Simulation summary

According to r2SCAN-D4/SMD//B3LYP-D4, Si–O bond scission in SiF₃-OSi(OH)F₂, a molecular model of SiO₂, via acidic hydrolysis with H₃O⁺ in water (3 extra explicit H2O, [etchant] = 1 M, associative pathway) (remark: this method missed its lab check; the change with temperature is unreliable; probably too high, as the hydronium must stay beside the bond) has a log10 of the Eyring rate per bond in s⁻¹ (80 °C, 1 mol/L of etchant) of 2.2 and a log10 of the Eyring rate per bond in s⁻¹ (160 °C, 1 mol/L of etchant) of 2.2.
According to DFT (r2SCAN), cleavage on the (110) plane of CaF2 (Fm-3m) (fluorite-type structure, cut between atomic planes 1.92 Å apart, with Ca and F outermost on both sides) has a rigid separation energy (at a rigid opening of 0.15 Å) of 0.061 J/m², a rigid separation energy (at a rigid opening of 0.3 Å) of 0.203 J/m², a rigid separation energy (at a rigid opening of 0.45 Å) of 0.378 J/m², a rigid separation energy (at a rigid opening of 0.49 Å) of 0.427 J/m², a rigid separation energy (at a rigid opening of 0.6 Å) of 0.562 J/m² and a rigid separation energy (at a rigid opening of 0.8 Å) of 0.791 J/m².
According to r2SCAN ΔSCF on r2SCAN+rVV10 geometries, a C atom (in C13H17HfO; bonded to 3 C and Hf; one of 2 alike) of the adsorbed product of the step O-H* + Hf(MeCp)2Me(OMe) → O-Hf(MeCp)2(OMe)* + CH4 on hydroxylated monoclinic HfO2(-111), with 2.3 terminal OH and 2.3 bridging OH per nm² (coverage 0.76 per nm²) (remark: not checked against measurements; the product may have lower forms) has a core-level C 1s binding-energy shift (relative to C bonded to 3 C and Hf in gaseous Hf(MeCp)2Me(OMe)) of -0.05 eV, an initial-state part of the C 1s shift (relative to C bonded to 3 C and Hf in gaseous Hf(MeCp)2Me(OMe)) of 0.86 eV and a final-state (screening) part of the C 1s shift (relative to C bonded to 3 C and Hf in gaseous Hf(MeCp)2Me(OMe)) of -0.91 eV.
According to r2SCAN + T-matrix and Boltzmann transport, substitutional arsenic on the oxygen site (As_O) in MgO (Fm3̄m) (-1 charge state, 1 × 10²⁰ defects per cm³, excluding phonon scattering by free carriers) (remark: this method missed its lab check on dopants that give free carriers; the defect's scattering is probably a little low) has a mean phonon-defect scattering rate (2 THz) of 0.89 ns⁻¹, a mean phonon-defect scattering rate (3 THz) of 5.8 ns⁻¹, a mean phonon-defect scattering rate (4 THz) of 37 ns⁻¹, a mean phonon-defect scattering rate (6 THz) of 340 ns⁻¹, a mean phonon-defect scattering rate (8 THz) of 190 ns⁻¹ and a mean phonon-defect scattering rate (12 THz) of 280 ns⁻¹.
According to DFT-PBEsol, antipolar orthorhombic (Pbca) ZrO2 with Si on 6.25% of the cation sites (stress-free, one quasi-random Zr30Si2O64 cell) (remark: not checked against measurements) has a calculated band gap (counting any defect levels) of 3.5 eV.
At the PBE0-D3(BJ)/SMD//B3LYP-D4 level, the aqueous cleavage of the Si-O bond of Si(CH3)3-OSi(CH3)2(OSi(CH3)3) by OH⁻ (3 further explicit waters, etchant at 1 mol/L, associative path) (remark: this method missed its lab check) shows a Gibbs energy of the reactant complex relative to the separated reactants (25 °C) of 34.7 kJ/mol, a Gibbs energy of the first transition state relative to the separated reactants (Si-O forms, 25 °C) of 89.3 kJ/mol, a Gibbs energy of the intermediate relative to the separated reactants (adduct, 25 °C) of 78.9 kJ/mol, a Gibbs energy of the second transition state relative to the separated reactants (Si-O breaks, 25 °C) of 96.3 kJ/mol and a Gibbs energy of the product complex relative to the separated reactants (25 °C) of 20.1 kJ/mol.
At the RPBE ΔSCF on r2SCAN+rVV10 geometries level, a C atom (bonded to 3 F and C; one of 2 alike) of intact adsorbed hexafluoroacetylacetone (enol) on clean NiAl(110) slab (at a coverage of 1.08/nm²) (remark: its lab check passed, but had no case like this) shows a core-level C 1s binding energy (from the Fermi level, calibrated to one measured line) of 291.33 eV.
According to DFT (r2SCAN), slip by 1/3[2-1-10] on (0001) in Si (P6₃/mmc) (shuffle-type slip plane) has a slip vector length of 3.832 Å.
According to binary-encounter-Bethe (BEB) theory on Hartree-Fock orbitals with an ωB97M-V threshold, gaseous Hthd (name: 2,2,6,6-tetramethyl-3,5-heptanedione (enol)) (remark: not checked against measurements) has a total electron-impact ionization cross section at 10 eV of 0.214 Å², a total electron-impact ionization cross section at 12 eV of 0.620 Å², a total electron-impact ionization cross section at 15 eV of 2.21 Å², a total electron-impact ionization cross section at 20 eV of 7.89 Å², a total electron-impact ionization cross section at 30 eV of 17.3 Å² and a total electron-impact ionization cross section at 50 eV of 26.0 Å².
At the ωB97M-V//PBE0-D3(BJ) level, the gas-phase reaction Ge(NHMe)4 → GeH(NHMe)3 + HN=CH2 (remark: not checked against measurements) shows an activation enthalpy at 298 K (one step) of 308.0 kJ/mol, a Gibbs energy of activation at 298 K and 1 bar (one step) of 311 kJ/mol, a Gibbs energy of activation at 500 K and 1 bar (one step) of 313 kJ/mol and a Gibbs energy of activation at 700 K and 1 bar (one step) of 315 kJ/mol.
According to PBEsol on HSE06 geometries, substitutional manganese on the silicon site (Mn_Si) in β-Si₃N₄ (charge -1, spin 2, about Cs symmetry, nucleus: Si with 4 N at 1.69 to 1.74 Å, 3.04 Å from the atom with the most spin) (remark: the isotropic part lacks core polarization) has an isotropic ²⁹Si hyperfine coupling a of -6.67 MHz and an axial ²⁹Si hyperfine coupling b (A∥ = a + 2b) of -0.62 MHz.
At the r2SCAN+rVV10 level, the reaction NH2* → NH* + H* (decomposition of an adsorbed fragment; the group's H moves to a surface Si atom that is two bonds from its site) at two neighbouring top atoms (Si-NH2 and bare Si) on 4H-polytype SiC(0001) otherwise covered by H (0.98 nm² surface cell) shows a zero-point correction to the activation barrier of -0.17 eV and a zero-point correction to the reaction energy of -0.13 eV.
At the ωB97M-V//ωB97X-D3(BJ) level, the gas-phase dissociation WF5(NEt2)⁻ → WF4(NEt2)⁻ + F (remark: not checked against measurements) shows a dissociation energy at 0 K of 5.53 eV.
According to hybrid DFT (HSE06), hydrogen interstitial (H_i) in amorphous InGaZnO₄ (average over sites) (remark: a learned potential made the glass; not checked against measurements; some of its traps are shallow in r2SCAN, and may ionise in a larger cell) has an energy as a hydroxyl beside two trapped electrons less that as a hydride (charge -1) of -0.35 eV.
At the r2SCAN-D4//ωB97X-D3(BJ) level, the reactant complex of the gas-phase protolysis MoCp(CO)2(NO) + HCOOH → Mo(HCOO)(CO)2(NO) + CpH (S = 0) (remark: not checked against measurements) shows an enthalpy at 298 K relative to the separated reactants of -26.0 kJ/mol.
At the ωB97M-V/SMD//B3LYP-D4 with 12 explicit outer waters and a learned potential's vibrations level, the aqueous conversion of [Al(C6H4O2)(OH)(H2O)3] (octahedral, singlet, ligand bound by 2 phenolic O) to [Al(C6H4O2)(OH)(H2O)2] (trigonal bipyramidal, singlet, ligand bound by 2 phenolic O) (balanced by liquid water; ligand, in any protonation state: catecholate) (remark: not checked against measurements; unsure by about 10 kJ/mol) shows a standard Gibbs energy change at 25 °C of 31.0 kJ/mol.
According to ωB97M-V/SMD//B3LYP-D4, the aqueous cleavage of the Si-Si bond of Si(SiH3)(CH3)(OH)-SiH3 (a cluster model of silicon with carbon) by water (adduct-free direct route in pure H₂O, 3 explicit waters in addition to the reactants) (remark: this method missed its lab check) has a Gibbs energy of the reactant complex relative to the separated reactants (25 °C) of 13.1 kJ/mol, a Gibbs energy of the first transition state relative to the separated reactants (Si-O forms, Si-Si breaks and H transfer, 25 °C) of 106.0 kJ/mol, a Gibbs energy of the intermediate relative to the separated reactants (with the bond broken and a new group on the center, 25 °C) of 80.8 kJ/mol and a Gibbs energy of the product complex relative to the separated reactants (25 °C) of -90.8 kJ/mol.
According to r2SCAN-D4//PBE0-D3(BJ), the gas-phase reaction Si(nPr)Cl3 + NH3 → Si(nPr)Cl2(NH2) + HCl (remark: not checked against measurements; the barrier from the reactants' complex may be much higher) has an activation enthalpy at 298 K (one step, from separated reactants) of 47.5 kJ/mol.
According to HSE06-D3//r2SCAN+rVV10, atomic O adsorbed on α-cristobalite SiO2(101) with 4.9 F per nm² (surface coverage 0.61 /nm²) (remark: not checked against measurements; a bond of the surface opens) has an adsorption energy (negative if bound) of -0.84 eV and an adsorption energy (against half a free O2 molecule) of 1.88 eV.
At the rev-vdW-DF2 level, the reaction Sc(Me-amd)Cp2* → Sc(cyclo[CCHCHCHCH])(Me-amd)(Cp)* + H* on Al/Sc-terminated Al3Sc(111) (Me-amd: N,N'-dimethylacetamidinate) (remark: this method puts whole depositions too far uphill) shows a reaction energy (each species adsorbed separately) of -1.11 eV.
At the r2SCAN-D4//ωB97X-D3(BJ) level, the gas-phase dissociative ionization e⁻ + WF5(OtBu) → WF5 + OtBu⁺ (rearranged) + 2 e⁻ (remark: not checked against measurements) shows a thermochemical threshold energy at 0 K of 10.22 eV.
According to B2GP-PLYP-D3(BJ)//ωB97X-D3(BJ), dissociative electron capture by gaseous SiF(NH₂)₃ to form the SiF(NH₂)₂⁻ anion and neutral NH₂ (remark: not checked against measurements) has a thermochemical threshold energy at 0 K of 3.80 eV.
According to r2SCAN on HSE06 geometries, substitutional boron on the silicon site (B_Si) in sinoite (Si₂N₂O) (charge 0, spin 1/2, about C1 symmetry, nucleus: N with 1 B at 1.70 Å and 2 Si at 1.79 to 1.81 Å, with the most spin) (remark: in a test radical the isotropic part was over 25% off the all-electron value) has an isotropic ¹⁴N hyperfine coupling a of 47.1 MHz and an axial ¹⁴N hyperfine coupling b (A∥ = a + 2b) of 34.3 MHz.
According to rev-vdW-DF2, the fragmentation of cyclo[CH(SiCl)CHCHCHCH] into Cp and SiCl (all species adsorbed) on the (210) plane of TiSi (Si termination, axes ordered b < c < a) (remark: this method missed its lab check; the saddle has no imaginary mode on a rigid slab) has an activation barrier from the adsorbed reactant of 0.36 eV.
At the harmonic transition-state theory on optB88-vdW//rev-vdW-DF2 level, the surface reaction SiH₃CH₃_ads → CH₃_ads + SiH₃_ads on NiSi₂(111), Si termination (remark: the same calculation in rev-vdW-DF2 missed its lab check on barriers) shows a log10 of the forward rate constant in s⁻¹ (200 °C) of -5.9, a log10 of the forward rate constant in s⁻¹ (300 °C) of -2.8, a log10 of the forward rate constant in s⁻¹ (400 °C) of -0.7, a log10 of the backward rate constant in s⁻¹ (300 °C, per site at unit coverages) of -9.4 and a log10 of the reaction probability per collision from the gas (300 °C) of -14.9.
According to r2SCAN with a full core hole, an O atom (neighbours Ga at 1.82 Å (which has 4 O), Zn at 1.98 Å (4 O), Zn at 2.04 Å (4 O), Zn at 2.13 Å (5 O)) in amorphous In-Ga-Zn oxide (In:Ga:Zn = 1:1:4) (defect-free, quenched sample 3, 1 eV broadening, energy scale calibrated to ZnO's measured peak) (remark: not checked against measurements; a learned potential made the glass) has a peak cross-section of the O K-edge absorption (1st of 3 peaks) of 1.09 Mb, a peak cross-section of the O K-edge absorption (2nd of 3 peaks) of 0.87 Mb and a peak cross-section of the O K-edge absorption (3rd of 3 peaks) of 0.47 Mb.
According to HSE06 on r2SCAN+rVV10 geometries, polar o-ZrO₂ with 6.25% of the cations replaced by Ga and 1.56% of the O sites left vacant as compensation ((111)-oriented film at 0% biaxial strain, single Zr₃₀Ga₂O₆₃ special quasirandom structure) (remark: not checked against measurements) has a calculated band gap (counting any defect levels) of 5.1 eV.
At the HSE06 on r2SCAN geometries level, an In atom (bonded to 5 O; to 6 O without the defect; 3.32 Å from the defect) at interstitial H (charge -1; as H on metal; nearest metals In at 1.8 Å, Zn at 2.2 Å, Zn at 2.5 Å, Zn at 3.2 Å and In at 3.3 Å) in amorphous mixed oxide of indium, gallium and zinc in the atomic proportions 5:1:6 (remark: such values missed their lab check, which had only other elements; a learned potential made the glass; usually not the lowest form at this charge) shows a quadrupole coupling C_Q of ¹¹⁵In of 331 MHz.
According to RPBE on rescaled r2SCAN geometries (VASP), As on Al's site at the intrinsic stacking fault on (111) in Al (Fm-3m) (remark: not checked against measurements) has a segregation energy (on the site nearest the fault plane, negative if bound) of -0.089 eV.
At the TASK level, complex of one oxygen vacancy and 2 hydrogen atoms near the a-Al₂O₃/a-InGaZnO₄ interface (a-Al₂O₃ side of interface 2, d = 1.4 Å) (remark: one site in one model; shallow levels aren't counted; the passivant doesn't stay bonded at the defect; includes a wider rearrangement of the stack) shows a stable charge with the Fermi level at the VBM of amorphous InGaZnO4 of 4 e and a stable charge with the Fermi level at the CBM of amorphous InGaZnO4 of 2 e.
At the ωB97M-V//ωB97X-D3(BJ) level, the gas-phase dissociative electron attachment e⁻ + Sn(OtBu)3 → Sn(OtBu)2⁻ + OtBu (remark: not checked against measurements) shows a thermochemical threshold energy at 0 K of 0.78 eV.
According to TASK on r2SCAN geometries, hexagonal ZnO (P63mc) with Ge substituting for 6.25% of the Zn atoms (2.6×10²¹ cm⁻³) (non-SOC calculation, ordered array of neutral impurities, host at its undoped r2SCAN lattice constants) (remark: not checked against measurements) has a calculated mean energy of the impurity band in the gap (above the valence band edge) of 0.89 eV, a calculated bottom of the impurity band in the gap (above the valence band edge) of 0.40 eV, a calculated top of the impurity band in the gap (above the valence band edge) of 1.06 eV, a filling of the impurity band in the gap of 100 %, a share on Ge of the impurity band in the gap of 24 % and a share on Ge's neighbors of the impurity band in the gap of 53 %.